Computed values

Task: estimate the PBEsol+DMFT result for Ta7Mo [I4/mmm].
Answer: largest local d moment surviving at long times in the paramagnet 0.087 μB, maximum equal-time d-shell moment 1.740 μB and QP mass enhancement 1.012

Task: estimate the PBEsol+DMFT result for FeZn [P4/mmm].
Answer: largest local d moment surviving at long times in the paramagnet 1.874 μB and maximum equal-time d-shell moment 2.313 μB

Task: estimate the PBEsol+DMFT result for CoNi3Se4 [P-43m] (-1.5% biaxial strain in the (110) plane).
Answer: largest local d moment surviving at long times in the paramagnet 0.500 μB, maximum equal-time d-shell moment 1.572 μB and QP mass enhancement 1.486

Task: estimate the PBEsol+DMFT result for MnNi6Zn [P-6m2] (-1.2% uniaxial strain along [1-100]).
Answer: largest local d moment surviving at long times in the paramagnet 3.443 μB and maximum equal-time d-shell moment 3.623 μB

Task: estimate the PBEsol+DMFT result for FeHg2SeTe2 [C2/m].
Answer: largest local d moment surviving at long times in the paramagnet 2.323 μB and maximum equal-time d-shell moment 2.513 μB

Q: What does PBEsol+DMFT give for Ta2TiWCo8 [P-4m2] (at 8 GPa)?
A: The largest local d moment surviving at long times in the paramagnet is 0.291 μB, the maximum equal-time d-shell moment is 1.615 μB and the QP mass enhancement is 1.405.

Task: estimate the PBEsol+DMFT result for Mn4CoAl5 [P4/mmm] (+1% biaxial strain in the (001) plane).
Answer: largest local d moment surviving at long times in the paramagnet 2.556 μB and maximum equal-time d-shell moment 2.960 μB

Task: estimate the PBEsol+DMFT result for CoNi4 [I4/mmm] (on the lattice of RhNi4).
Answer: largest local d moment surviving at long times in the paramagnet 1.344 μB, maximum equal-time d-shell moment 1.791 μB and QP mass enhancement 2.753

Task: estimate the PBEsol+DMFT result for Fe3CoPtNi7 [Pmmm] (-0.5% biaxial strain in the (001) plane).
Answer: largest local d moment surviving at long times in the paramagnet 2.544 μB and maximum equal-time d-shell moment 2.761 μB

Q: What does PBEsol+DMFT give for Ag2CoSiTe4 [I-42m] (+2.4% biaxial strain in the (001) plane, other dimensions held)?
A: The largest local d moment surviving at long times in the paramagnet is 1.947 μB and the maximum equal-time d-shell moment is 2.031 μB.

Q: What does PBEsol+DMFT give for Mn2Ga2Si [P-3m1] (-3% biaxial strain in the (0001) plane)?
A: The largest local d moment surviving at long times in the paramagnet is 1.227 μB, the maximum equal-time d-shell moment is 2.221 μB and the QP mass enhancement is 2.636.

Q: What does PBEsol+DMFT give for Pd3Au2Ga2 [C2/m]?
A: The largest local d moment surviving at long times in the paramagnet is 0.015 μB, the maximum equal-time d-shell moment is 0.696 μB and the QP mass enhancement is 1.014.